First-principles data

Calculations on Co on Pb's site in PbZrO3 (space group Pbam) (on the 4g site with 4 O neighbours at a mean 2.50 Å, in the growth that favours it most, with chemical potentials relative to the elements of 0 eV for Co and -0.06 eV for Pb) with r²SCAN with HSE06 band edges (remark: the defect may not keep this charge in a larger cell; not checked against measurements) yield a formation energy E_f of the defect with charge +5 for a Fermi level at the top of the valence band of -1.06 eV.

Calculations on an O atom (bonded to 2 In and 1 Ga; 3.16 Å from the defect) at an O vacancy holding one H (charge -1; as H on metal; the missing O was bonded to 3 In and 1 Zn; nearest metals In at 2.0 Å, Zn at 2.2 Å, In at 2.3 Å, In at 2.3 Å and Ga at 3.0 Å) in a-InGaZnO (In:Ga:Zn = 3:1:1) with r2SCAN (remark: such values missed their lab check; a learned potential made the glass; it may ionize in a larger cell; metals trap two of the electrons, and in HSE06 such forms are almost never as stable as charge +1; includes a lasting rearrangement of the glass) yield a NQCC C_Q for ¹⁷O of 4.20 MHz and an electric-field-gradient (EFG) asymmetry η of 0.65.

With HSE06, we obtain for a substitutional germanium atom complexed with the carbon self-interstitial in cubic C (space group No. 227) (charge -1, spin 1/2, about Cs symmetry, nucleus: C with 4 C at 1.44 to 1.60 Å, 2.26 Å from the atom with the most spin, mean of 2 alike) an A(¹³C) principal value (smallest in magnitude) of 29.4 MHz, a middle principal component of the carbon-13 HFC tensor (ordered by magnitude) of 30.0 MHz, a largest-magnitude principal value of the ¹³C hyperfine tensor of 39.9 MHz and a core spin-polarisation contribution to the ¹³C Fermi contact term of -2.57 MHz.

Calculations on the reaction Ir(hfac)(CO)₂* → Ir(CF₃C(O)CC(CF₃)O)(CO)₂* + H* on Ir(111) precovered with 5.0 O per nm² (1.61 nm² cell, hfac: hexafluoroacetylacetonate) with RPBE//rev-vdW-DF2 (remark: the barrier may be far too high, as the path may not begin at the reactant's lowest pose) yield an activation energy from the adsorbed reactant of 2.06 eV, a saddle-point energy with respect to the gaseous reactant of 1.88 eV and a transition-state destabilization relative to the clean surface, both energies referenced to the gas (positive = less stable) of 0.95 eV.